Task: estimate the PET-OMAD-S (machine-learned potential) result for InAlTl₂Se₄ (I4̄2m) (remark: doubtful: the cell and its end members may not have kept one structure).
Answer: excess enthalpy over a mechanical mixture of I4/mcm TlInSe₂ and I4/mcm TlAlSe₂ 3.223 meV atom⁻¹